Computed values

crystal, case, method, remark, result
"β-Si3N4(0001) (NH2: 6.0 nm⁻², NH: 6.0 nm⁻²)", "band of the Mo-N stretch of N bonded to two C and Mo (mixed with the skeletal bend at Mo bonded to four N; the higher in wavenumber of 2 such; one mode per cell) at the reacting site after the step N-H* + Mo(NtBu)2(NMe2)2 → N-Mo(NtBu)2(NMe2)* + HNMe2, supercell cross-section 1.5 nm²", r2SCAN+rVV10, not checked against measurements; the product may have lower forms, per-cell infrared absorption intensity for light polarized normal to the surface 0.1 km/mol
"hydroxylated α-cristobalite SiO2(101) (single silanols, 4.9 OH/nm²)", "band of the Si-O stretch of OH bonded to Si (mixed with the bend of OH bonded to Si; motion of the slab's own bonds; 6 modes per cell) at the reacting site before the step O-H* + SiMe3(NC4H8) → O-SiMe2(NC4H8)* + CH4, supercell cross-section 1.6 nm²", PBEsol, not checked against measurements, per-cell infrared absorption intensity for light polarized normal to the surface 380 km/mol
"Si(100)-(2×1), with one NH2 and one H on each dimer, and every NH2 on the same side of the row", "band of the antisymmetric Hf-Cl stretch of Cl bonded to Hf (mixed with the motion of the slab's own bonds; one mode per cell) at the reacting site after the step N-H* + HfCl4 → N-HfCl3* + HCl, 1.2 nm² cell", rev-vdW-DF2, "not checked against measurements; the product may have lower forms; less sure, as it couples to atoms that were held", per-cell infrared absorption intensity for light polarized normal to the surface 1.3 km/mol
clean Ir(111) surface, "band of the symmetric Si-C stretch of CH3 bonded to Si (one mode per cell) at the reacting site before the step SiMe3* → SiMe2* + Me* (earlier: SiMe3(NMe2) dissociates at its bond to NMe2), supercell cross-section 1.0 nm²", rev-vdW-DF2, not checked against measurements, per-cell infrared absorption intensity for light polarized normal to the surface 7.6 km/mol
hydroxylated (001) face of monoclinic-phase HfO2 with bridge-bonded OH at an areal density of 7.6 nm⁻², "band of the antisymmetric Hf-O stretch of O bonded to two Hf and Mo (mixed with the Hf-O stretch of O bonded to two Hf and Mo; antisymmetric Mo-O stretch of O bonded to two Hf and Mo; the lower in wavenumber of 2 such; one mode per cell) at the reacting site after the step O-H* + O-MoO2Cl* → (O)2MoO2* + HCl (earlier: MoO2Cl2 binds at O-H and loses Cl as HCl), supercell cross-section 1.1 nm²", rev-vdW-DF2, "not checked against measurements; the product may have lower forms; less sure, as it couples to atoms that were held", per-cell infrared absorption intensity for light polarized normal to the surface 5.2 km/mol
"(NH2 + H)/AlN(10-10) at full coverage (one NH2 atop each surface Al, one H atop each surface N)", "band of the bend of NH bonded to three Al (the 2nd highest in wavenumber of 4 such; one mode per cell) at the reacting site after the step N-H* + HfCl4 → N-HfCl3* + HCl, supercell cross-section 0.9 nm²", PBEsol, "not checked against measurements; the product may have lower forms; rough, from few k-points", in-plane IR intensity per cell (x + y) 320 km/mol
clean W(110) surface, "band of the C-H stretch of CH3 bonded to Si and W (the lower in wavenumber of 2 such; 2 modes per cell) at the reacting site after the step SiMe3(NMe2) → SiMe3* + NMe2*, supercell cross-section 1.1 nm²", r2SCAN+rVV10, not checked against measurements; the product may have lower forms, per-cell infrared absorption intensity for light polarized normal to the surface 0.4 km/mol
2×1 reconstruction of clean Si0.25Ge0.75(001), "band of the bend of SiH bonded to two Ge and Si (the lower in wavenumber of 2 such; one mode per cell) at the reacting site after the step BH3(g) → BH2* + H* (at the two atoms of one dimer (bare Si and bare Si)), supercell cross-section 2.5 nm²", rev-vdW-DF2, not checked against measurements; the product may have lower forms, per-cell infrared absorption intensity for light polarized normal to the surface 0.2 km/mol
clean Cu(110) surface, "band of the antisymmetric Cu-N stretch of N bonded to two C and two Cu (mixed with the skeletal bend at N bonded to two C and two Cu; one mode per cell) at the reacting site after the step SiMe3(NMe2) → SiMe3* + NMe2*, supercell cross-section 1.1 nm²", PBEsol, not checked against measurements; the product may have lower forms, per-cell infrared absorption intensity for light polarized normal to the surface 0.0 km/mol
amorphous InGaZnO4 with 6.9 OH/nm², "band of the O-H stretch of hydrogen-bonded OH bonded to In and Zn (one mode per cell) at the reacting site before the step O-H* + AlMe3 → O-AlMe2* + CH4, supercell cross-section 1.2 nm²", PBEsol, "not checked against measurements; one small patch, and a learned potential made the glass; rough, from few k-points", in-plane IR intensity per cell (x + y) 580 km/mol
bare Rh(111), "band of the Rh-O stretch of O bonded to Mo and Rh (2 modes per cell) at the reacting site after the step MoO2Cl2 → MoO2Cl* + Cl*, 1.0 nm² cell", r2SCAN+rVV10, not checked against measurements; the product may have lower forms, per-cell infrared absorption intensity for light polarized normal to the surface 2.3 km/mol
fully passivated Ge(100)-2×1 with one OH on each dimer atom along one side of the row and one H on each along the other, "band of the C-C stretch of CH3 bonded to C (mixed with the N-C stretch of CH3 bonded to N; the highest in wavenumber of 3 such; one mode per cell) at the reacting site after the step O-H* + Hf(NEtMe)4 → O-Hf(NEtMe)3* + HNEtMe, supercell cross-section 1.3 nm²", rev-vdW-DF2, not checked against measurements; the product may have lower forms, per-cell infrared absorption intensity for light polarized normal to the surface 2.0 km/mol
"α-Al2O3(0001) (hydroxylated, bridging OH: 15.3 nm⁻²)", "band of the O-H stretch of weakly hydrogen-bonded OH bonded to two Al (one mode per cell) at the reacting site after the step O-H* + SiPh(OMe)3 → O-SiPh(OMe)2* + MeOH, supercell cross-section 1.4 nm²", PBEsol, "not checked against measurements; the product may have lower forms; rough, from few k-points", in-plane IR intensity per cell (x + y) 18 km/mol
"Si0.5Ge0.5(100)-(2×1), with one H on each dimer atom", "band of the scissor of CH2 bonded to C and N (mixed with the antisymmetric deformation of CH3 bonded to C; 2 modes per cell) at the reacting site after the step Si-H* + Hf(NEtMe)4 → Si-Hf(NEtMe)3* + HNEtMe, 1.2 nm² cell", PBEsol, not checked against measurements; one random arrangement of the alloy; the product may have lower forms, per-cell infrared absorption intensity for light polarized normal to the surface 0.9 km/mol
clean Ru(0001) surface, "band of the antisymmetric deformation of CH3 bonded to N (the lower in wavenumber of 2 such; one mode per cell) at the reacting site after the step NMe2* → MeN=CH2* + H* (earlier: NMe2 is adsorbed alone), supercell cross-section 1.0 nm²", r2SCAN+rVV10, not checked against measurements; the product may have lower forms, per-cell infrared absorption intensity for light polarized normal to the surface 0.0 km/mol